Compound  Space group  Functional  Energy of mixing from SnSi2 and SnGe2 in the C2/m structure [meV/atom]
Sn2SiGe3  Cm, #8  r²SCAN  6.102